{"compound": "F hopping along Si³⁺-O-Si⁴⁺ at a Si(110)/SiO2 interface, model C (across 6: Si-O-Si 133°) with charge -1", "method": "PET-MAD (a learned potential)", "migration barrier [eV]": 1.78}
{"compound": "one P atom moving from O to O past Ge (in place of Si⁴⁺) at the interface between (001) silicon and SiO₂ (model A, Si-O-Si angles of 148° and 148° around site 28)", "method": "HSE06 (VASP, on relaxed structures, force limit: 0.02, spin orbit: False)", "migration barrier [eV]": 1.61}